Simulation summary

Task: estimate the r²SCAN result for cubic HfTiMnRh [F4̄3m].
Answer: colour CIELAB (L*) 81, colour CIELAB (a*) 1, colour CIELAB (b*) -3 and colour CIELAB (C*) 3

Task: estimate the r²SCAN result for tetragonal Pd₃PtAu₂ [P4/mmm].
Answer: colour CIELAB (L*) 84, colour CIELAB (a*) 1, colour CIELAB (b*) 5 and colour CIELAB (C*) 5

Q: What does r²SCAN give for NbRhPt4 [C2/m]?
A: The colour CIELAB (L*) is 84, the colour CIELAB (a*) is -2, the colour CIELAB (b*) is 1 and the colour CIELAB (C*) is 3.

Task: estimate the r²SCAN result for La2CuIn2 [C2/m].
Answer: colour CIELAB (L*) 78, colour CIELAB (a*) -2, colour CIELAB (b*) 5 and colour CIELAB (C*) 5

Task: estimate the r²SCAN result for monoclinic La₃Ni₄Cu₂ [C2/m].
Answer: colour CIELAB (L*) 81, colour CIELAB (a*) 0.00, colour CIELAB (b*) 1 and colour CIELAB (C*) 1

Q: What does r²SCAN give for Pd7Au [Fm-3m]?
A: The colour CIELAB (L*) is 86, the colour CIELAB (a*) is 1, the colour CIELAB (b*) is 3 and the colour CIELAB (C*) is 3.

Q: What does r²SCAN give for monoclinic Yb₂Pd₃Ga₉ [C2/c]?
A: The colour CIELAB (L*) is 84, the colour CIELAB (a*) is -1, the colour CIELAB (b*) is 0.00 and the colour CIELAB (C*) is 1.

Q: What does r²SCAN give for Ni6SnGe [P4/mmm]?
A: The colour CIELAB (L*) is 85, the colour CIELAB (a*) is -1, the colour CIELAB (b*) is 11 and the colour CIELAB (C*) is 11.

Q: What does r²SCAN give for monoclinic La₈AuSn₂ [C2/m]?
A: The colour CIELAB (L*) is 80, the colour CIELAB (a*) is 1, the colour CIELAB (b*) is 3 and the colour CIELAB (C*) is 3.

Task: estimate the r²SCAN result for monoclinic Ca₈AgIn₂ [C2/m].
Answer: colour CIELAB (L*) 80, colour CIELAB (a*) 1, colour CIELAB (b*) 0.00 and colour CIELAB (C*) 1

Q: What does r²SCAN give for tetragonal MoIr₂Zn [P4/mmm]?
A: The colour CIELAB (L*) is 84, the colour CIELAB (a*) is -2, the colour CIELAB (b*) is 5 and the colour CIELAB (C*) is 6.

Q: What does r²SCAN give for CaIr3Ga4 [P4/mmm]?
A: The colour CIELAB (L*) is 80, the colour CIELAB (a*) is 1, the colour CIELAB (b*) is 1 and the colour CIELAB (C*) is 1.

Task: estimate the r²SCAN result for antiperovskite Y₃TlC.
Answer: colour CIELAB (L*) 72, colour CIELAB (a*) 6, colour CIELAB (b*) -4 and colour CIELAB (C*) 7

Task: estimate the r²SCAN result for Rh5PdAl6 [Immm].
Answer: colour CIELAB (L*) 72, colour CIELAB (a*) 3, colour CIELAB (b*) 6 and colour CIELAB (C*) 6

Task: estimate the r²SCAN result for monoclinic TaNb₅C₄ [C2/m].
Answer: colour CIELAB (L*) 77, colour CIELAB (a*) 0.00, colour CIELAB (b*) 4 and colour CIELAB (C*) 4

Task: estimate the r²SCAN result for hexagonal Ca₃AgGa₃Ge₂ [P6̄2m].
Answer: colour CIELAB (L*) 83, colour CIELAB (a*) -5, colour CIELAB (b*) 5 and colour CIELAB (C*) 7

Q: What does r²SCAN give for orthorhombic Pt₁₄AgSb [Cmmm]?
A: The colour CIELAB (L*) is 88, the colour CIELAB (a*) is 0.00, the colour CIELAB (b*) is 6 and the colour CIELAB (C*) is 6.

Q: What does r²SCAN give for WIr5Ga4 [P4/mmm]?
A: The colour CIELAB (L*) is 77, the colour CIELAB (a*) is 3, the colour CIELAB (b*) is 7 and the colour CIELAB (C*) is 8.

Task: estimate the r²SCAN result for orthorhombic La₄Ni₃Ag [Pmm2].
Answer: colour CIELAB (L*) 78, colour CIELAB (a*) 1, colour CIELAB (b*) 1 and colour CIELAB (C*) 2

Q: What does r²SCAN give for YZrW4 [F-43m]?
A: The colour CIELAB (L*) is 83, the colour CIELAB (a*) is -2, the colour CIELAB (b*) is 0.00 and the colour CIELAB (C*) is 2.

Task: estimate the r²SCAN+rVV10 result for monoclinic AuMo₆Se₆ [C2/m].
Answer: colour CIELAB (L*) 71, colour CIELAB (a*) 0.00, colour CIELAB (b*) -2 and colour CIELAB (C*) 3

Task: estimate the r²SCAN result for tetragonal YGaSn [I4₁md].
Answer: colour CIELAB (L*) 77, colour CIELAB (a*) 5, colour CIELAB (b*) 6 and colour CIELAB (C*) 8

Q: What does r²SCAN give for ScZrNS [R3m]?
A: The colour CIELAB (L*) is 74, the colour CIELAB (a*) is -2, the colour CIELAB (b*) is 9 and the colour CIELAB (C*) is 9.

Task: estimate the r²SCAN result for filled skutterudite PrRu₄P₁₂.
Answer: colour CIELAB (L*) 72, colour CIELAB (a*) 1, colour CIELAB (b*) 0.00 and colour CIELAB (C*) 1